Q: What does r²SCAN give for monoclinic Y₂C₃N₆ (C2/m, no. 12)?
A: The mean bond length at the Y site for 7-fold coordination is 2.429 angstrom.